With HSE06, we obtain for ScAsS₄ in I4̄ (remark: doubtful: it relaxed to a cell whose proportions differ from the given one's by over 8%) a θD^el of 140.5 K.

Calculations on butter of arsenic (AsCl₃) in R3̄ with B1WC yield a calculated direct gap Eg,dir of 5.105 eV.

Calculations on In₃PdIrTi₃ in P6̄ with SevenNet-l3i5 (machine-learned potential) yield a V/N of 18 A^3/atom.

Calculations on In₂CuCoNi₂ in P3m1 ((0001) biaxial strain, ε = +1.5%) with r2SCAN yield a net spin moment of 0.3 Bohr magnetons per atom.

With r²SCAN+D3(BJ)-ATM, we obtain for Ru₂TaZr in P4/mmm (-1.2% uniaxial deformation along [100]) a density of electronic states g(E) within roughly 0.2 eV on either side of the Fermi level of 0.739 states/eV per atom, an average Fermi velocity of 3.845 10⁵ m/s, an elastic strain energy of 2.301 meV per atom and a tension-positive uniaxial stress of -3.788 GPa.

With HSE06, we obtain for ordered Sr₀.₂₅Ca₀.₇₅Cu in P3m1 a V/N of 29 A^3/atom.

Calculations on ordered Cd₀.₄Zn₀.₆Se in I4̄m2 with evGW@r²SCAN yield a calculated direct gap Eg,dir of 2.054 eV.

Calculations on Ga₂Ta₂Fe in P4/mbm with LDA yield a net spin moment of 0.4 Bohr magnetons per atom.

With r²SCAN+D3(BJ), we obtain for C₂₀H₁₄N₂O₈ in P1̄ (at 4 gigapascals) (remark: doubtful: two programs disagree under rVV10) a shortest O–neighbor distance in the first coordination shell of 1.039 Å.

Calculations on HgB₂C₈N₈ in P3̄m1 (at 1 gigapascals) with r²SCAN+D3(BJ) (remark: doubtful) yield a harmonic mean of the directional hole effective masses of 3.656 m_e.

Calculations on calcium orthosilicate (Ca₂SiO₄) in I4/mmm (at 16 gigapascals) with WC yield a Hill-averaged shear modulus GH of 133.7 GPa, a VRH Young's modulus of 338.1 GPa, a c11 of 406.3 GPa, a c12 of 143.9 GPa and a c13 of 152.1 GPa. As measured, Ca2SiO4 (phase not stated) at ambient pressure has a Young's modulus of 140 GPa.

Calculations on thallium(I) hexafluoroantimonate (TlSbF₆) in R3̄m (C2/m before relaxation) with PBEsol yield a V/N of 17 A^3/atom.

With PBEsol, we obtain for AlLuLa₂O₆ in I4/m a median optical excitation energy of 8.031 eV.

Calculations on CsScTe₂O₈ in P3̄m1 with MACE-MPA-0 (machine-learned potential) yield a softest optical mode frequency at q = 0 (negative if unstable) of -68.99 cm⁻¹.

Calculations on CrTiZr₄N₆ in C2/m with MACE-MPA-0 (machine-learned potential) yield a V/N of 12 A^3/atom.

With rVV10, we obtain for Pt₃TiS₃Se₅ in P3m1 a density of electronic states g(E) within roughly 0.4 eV on either side of the Fermi level of 0.310 states/eV per atom, a Hill-averaged shear modulus GH of 27.98 GPa, a VRH Young's modulus of 70.06 GPa, a c11 of 146.7 GPa, a c12 of 45.68 GPa and a c13 of 28.15 GPa.

Calculations on Ga₆Hf₁₀N in P3̄1m (+2.25% shear deformation between [112̄0] and [11̄00]) with r2SCAN yield a calculated E_gap of 0.0 eV.

With PET-OMat-S+D3(BJ) (machine-learned potential), we obtain for Rb2Na3Br5 in C2/m (-1% uniaxial strain along [001]) a V/N of 32 A^3/atom.

With PET-OMAD-S (machine-learned potential), we obtain for Cd4HgSe2Te3 in R3m (at 2 GPa) a V/N of 31 A^3/atom.

With N12, we obtain for BiAg₂AsSe₄ in Imma a calculated E_gap of 0.0 eV.

With PBEsol, we obtain for ordered Cu₅Al₀.₅In₀.₅ in P6̄2m ((0001) biaxial strain, ε = +2%) a density of electronic states g(E) within roughly 0.4 eV on either side of the Fermi level of 0.292 states/eV per atom, an elastic strain energy of 7.625 meV per atom and a mean in-plane stress σ∥ (positive = tensile) of 5.045 GPa.

Calculations on hafnium germanate (HfGeO₄) in Cmmm with mBJ yield a CBM effective mass of 0.43 m_e.

With TM, we obtain for In₂Ru₃B₂ in Cmmm a density of electronic states g(E) within roughly 0.2 eV on either side of the Fermi level of 0.576 states/eV per atom.

With PET-OMAD-S (machine-learned potential), we obtain for Al₃Ru₄Nb in P4/mmm an E_f of -0.7 eV/atom.